First-principles data

We ran DFT (LDA) on rhombohedral ordered PbS₀.₆Te₀.₄(11-20) surface in R-3m, No. 166 (8.6 Å film) and found that its conduction band minimum below the vacuum level is 3.9 eV.
We ran DFT-PBEsol on rhombohedral ordered GaP₀.₂As₀.₈(11-20) surface in R3m, No. 160 (4.0 Å film) and found that its conduction band minimum below the vacuum level is 3.7 eV.
We ran mBJ on rhombohedral AlInGa₂O₆ (aluminum indium gallium oxide) in R3, No. 146 and found that its reciprocal of the direction-averaged inverse hole effective mass is 2.052 m0.
We ran DFT-r2SCAN on monoclinic TaNb₃PN₃ in Pm, No. 6 and found that its lattice parameter a is 5.299 angstrom, its lattice parameter b is 3.052 angstrom and its c lattice constant is 5.992 angstrom.
When rutile-type RuO₂(001) surface (7.8 Å film) is calculated with DFT-PBE, the surface formation energy is 1.7 J/m².
When orthorhombic ordered Ge₀.₅Si₀.₅O₂(100) surface in Cmmm, No. 65 (9.2 Å film) is calculated with TPSS, the ionization energy is 7.8 eV.
We ran DFT-PBE on monoclinic Ru₂CSi(100) surface in P2₁, No. 4 (4.4 Å film) (remark: doubtful: it includes the strain energy of another functional's geometry) and found that its surface formation energy is 1.8 J/m².
When Mn_{Pb} in antiperovskite Ca₃PbO in Pm-3m, No. 221 (1 in 8) is calculated with BLYP (remark: doubtful: the moment doesn't fit the electron count, so bands are partly filled on this k-mesh), the computed HOMO-LUMO gap is 0.000 eV.
When neutral Ni_{Si} in cubic Co₃NiSi₈ (cobalt nickel silicide) in Pm-3m, No. 221 (24-atom cell, from the pure elements) is calculated with DFT-r2SCAN, the formation energy E_f is 1.2 eV.
When trigonal GeSSe in P3m1, No. 156 is calculated with DFT (LDA), the volume is 20 Å³/atom.
We ran DFT-PBEsol on C_{N} (next to 4 Hf and 2 Zr) in orthorhombic ordered Hf₀.₅Zr₀.₅N in Pmma, No. 51 (1 in 16) and found that its D(E) averaged from about 0.4 eV below to about 0.4 eV above E_F is 0.248 states/eV per atom.
We ran SevenNet-0 (machine-learned potential) on C in Fd-3m and found that its shear modulus (VRH average) is 274.3 GPa, its E_Hill is 667.2 GPa, its C11 is 642.4 GPa, its C12 is 266.5 GPa, its C44 is 353.4 GPa and its Poisson's ratio from the Hill-averaged bulk and shear moduli is 0.216. In experiments on it, the shear modulus is 536 GPa (diamond, Voigt average of single-crystal constants), the Young's modulus is 1140 GPa (diamond, approximate), the C11 is 1076 GPa (diamond, single crystal, 293 K, ultrasonic), the C12 is 124 GPa (cubic, single crystal), the C44 is 576 GPa (diamond, single crystal, 298 K, adiabatic) and the Poisson's ratio is 0.07 (diamond, 298 K).